{"formula": "otherwise Cl-covered Si(001)-2×1", "case": "reaction I* + H* → HI(g) (recombinative desorption) at the two atoms of one dimer (Si-I and Si-H), 2.36 nm² cell", "xc": "r2SCAN+rVV10", "change in the cell's outward dipole (after the step, with any gaseous product gone, from the surface before the step) [e Å]": -0.04}